Computed values

rhombohedral ordered Cd0.75Zn0.25S0.75Te0.25 [R3m, #160]
functional: HSE06
theoretical band gap Eg: 1.79 eV

tetragonal Nb2In5 [P4/mbm, #127], (100)-oriented surface, thickness t = 5.0 Å
functional: HSE06
theoretical band gap Eg: 0.00 eV

trigonal Sr2Ni3 [P-3m1, #164], (10-10)-oriented surface, thickness t = 7.0 Å
functional: r2SCAN+rVV10
theoretical band gap Eg: 0.00 eV

Pd2Ge3 [Pnma]
functional: HSE06
theoretical band gap Eg: 0.00 eV

monoclinic Pd2Au3Sn2 [C2/m, #12], (100)-oriented surface, thickness t = 9.2 Å
functional: r2SCAN+SOC
theoretical band gap Eg: 0.00 eV

monoclinic Ca2Hf3O8 [C2/m, #12]
functional: r2SCAN+rVV10
theoretical band gap Eg: 4.78 eV

rhombohedral Cs5CuSb2 [R-3m, #166]
functional: HSE03
theoretical band gap Eg: 1.26 eV

RaBe2P2 [I4/mmm], (100) surface, 7.5 Å film
functional: HISS
theoretical band gap Eg: 1.03 eV

orthorhombic MgCd2STe2 [Imm2, #44], (010)-oriented surface, thickness t = 6.6 Å
functional: HSE06
theoretical band gap Eg: 2.55 eV

orthorhombic SrThBr6 [Pmma, #51], two-dimensional crystal, 1-layer slab
functional: rev-vdW-DF2
theoretical band gap Eg: 2.47 eV

orthorhombic CoNi5 [Cmmm, #65], (010)-oriented surface, thickness t = 10.4 Å
functional: HSEsol
theoretical band gap Eg: 0.00 eV

tetragonal V4Mo5 [I4/mmm, #139]
functional: SCAN+rVV10
theoretical band gap Eg: 0.00 eV